According to DFT (LDA), wurtzite ZnO with Li on 4.17% of the cation sites and B on 4.17% of the cation sites (stress-free, one quasi-random Zn44Li2B2O48 cell) (remark: the same calculation in HSE06 missed its lab check) has a calculated E_gap (counting any defect levels) of 0.88 eV.
At the HSE06 on r2SCAN+rVV10 geometries level, polar orthorhombic (Pca21) ZrO2 with Y on 6.25% of the cation sites and Nb on 6.25% of the cation sites ((001) epitaxial film, biaxial strain of 0%, alloy modelled by one Zr28Y2Nb2O64 SQS, spatially uniform switching by oxygen transit through the metal planes, via Pbcm) shows a calculated E_gap (at the transition state) of 4.75 eV.